We ran HSE06 on V2S3 (R-3c) and found that its calculated band gap is 0.00 eV.
Experiment gives unstrained SiC (4H, P63mc) a band gap of 3.26 eV (indirect). We ran HSE06 on silicon carbide (P3m1, no. 156) (-1.5% uniaxial strain along [11-20]) and found that its calculated band gap is 2.48 eV.
When Ga1 Mn1 Rh2 (Fm$\bar{3}$m, no. 225) (-0.75% uniaxial strain along [001]) is calculated with BEEF-vdW, the calculated band gap is 0.00 eV.
We ran HSE06 on Al3 Ga2 O8 (C2/m, no. 12) (+1% biaxial strain in the (010) plane) and found that its calculated band gap is 0.00 eV.
We ran HSE06+D3(BJ) on MgNbI4 (R-3m) (on the lattice of MgVI4) (remark: doubtful: a missing or small moment may come from starting with too little spin, or none) and found that its calculated band gap is 0.00 eV.
We ran OFR2 on Br6 Cs2 K1 Mo1 (Fm$\bar{3}$m, no. 225) (on the lattice of Cs2KMoCl6) and found that its calculated band gap is 1.46 eV.
We ran HSE06+D3(BJ) on H4 S3 Se1 Sr2 (Cm, no. 8) (-3% uniaxial strain along [001]) and found that its calculated band gap is 4.08 eV.
When Cd2 Mg1 S3 (I$\bar{4}$m2, no. 119) (+1.5% uniaxial strain along [001], other dimensions held) is calculated with LDA, the calculated band gap is 1.55 eV.
When vanadium monosulfide (Cm, no. 8) (on the lattice of NbS) is calculated with HSE12s (remark: doubtful), the calculated band gap is 0.53 eV.
We ran HSE06 on HfNbTi2N4 (Cmmm) and found that its calculated band gap is 0.00 eV.
We ran HSE06 on Mg2 O7 Sr1 Ti2 (Imm2, no. 44) (-2% uniaxial strain along [100]) and found that its calculated band gap is 3.85 eV.
We ran DSH on Hf2 N2 Se1 (P6$_{3}$/mmc, no. 194) (+1.5% biaxial strain in the (0001) plane, other dimensions held) and found that its calculated band gap is 1.65 eV.